At the PBEsol level, a (0001) slab of Au₃Mg₂ (P-3m1) (16.8 Å thick film) shows a surface energy σ of 0.78 J m⁻².